Calculated properties

We ran r2SCAN meta-GGA on monoclinic Cu₃F₈ in P2₁/c and found that its occupation n_3d per Cu atom is 8.8, its band center ε_3d − E_VBM of occupied Cu states is -3.16 eV, its occupation n_2p per F atom is 5.6 and its band center ε_2p − E_VBM of occupied F states is -3.27 eV.
We ran r²SCAN+rVV10 on triclinic SrSbS₂F in P1̄ and found that its C24 is 0.5 GPa, its C25 is 0.2 GPa, its C26 is -0.1 GPa, its C34 is 3.6 GPa, its C35 is 9.2 GPa and its C36 is 0.4 GPa.
We ran r2SCAN meta-GGA on monoclinic Pd₈GaSi₂ in C2/m and found that its bulk elastic modulus is 167 GPa.
When hexagonal gallium(II) sulfide in P6̄m2 is calculated with r²SCAN+rVV10, the energy separation between the two highest valence bands is 1.04 eV.
When monoclinic rubidium carbonate in P2₁/c is calculated with HSE06 hybrid DFT, the computed bandgap is 5.3 eV.
When C30H34Co2N4O8 in P-1 is calculated with r²SCAN+rVV10, the shear modulus is 7.4 GPa, the Young's modulus E is 19.5 GPa, the Poisson coefficient is 0.32, the mass density is 1.68 g/cm^3, the bulk modulus is 16.3 GPa and the A^U is 1.8.
When HgCdSe2 in Cm is calculated with r²SCAN+rVV10, the C46 is -0.2 GPa.
When hexagonal lanthanum bromide is calculated with r²SCAN+rVV10, the electron density-of-states effective mass is 23 mₑ, the conduction-band effective DOS at 300 K is 2.8e+21 cm^-3, the gap to the next-higher conduction band is 0.00 eV, the mh* is 2.1 mₑ, the mdh* is 4.6 mₑ and the Nv at 300 K is 2.4e+20 cm^-3.